Calculated properties

1. Mo2Si3Ge (Amm2): MACE-MPA-0 (machine-learned potential) volume per atom 14.0 Å³/atom
2. ZrRuCoGa (F-43m): PBEsol volume per atom 14.2 Å³/atom
3. Sr2GaNbO6 (I4/m): PBEsol volume per atom 12.2 Å³/atom
4. Rh5NiAl6 (Immm): PET-OMat-S (machine-learned potential) volume per atom 13.3 Å³/atom
5. TiRuPtSn (Imm2): MACE-MPA-0 (machine-learned potential) volume per atom 16.0 Å³/atom
6. AgGe2As3 (Cc): r2SCAN volume per atom 23.9 Å³/atom
7. SrYAgSTe2 (Cmcm): HSE06 volume per atom 27.9 Å³/atom
8. WCoPt2 (I4/mmm): PBEsol volume per atom 13.8 Å³/atom
9. HfPd2Cu (P4/mmm): r2SCAN volume per atom 15.6 Å³/atom
10. Ca2SCl2 (R-3m): r²SCAN+D3(BJ) volume per atom 25.5 Å³/atom
11. SrAuGa2Sn (Imm2): PET-MAD-S 1.6 (machine-learned potential) volume per atom 23.1 Å³/atom
12. CaAuInGa (Cmc21): PBEsol volume per atom 21.2 Å³/atom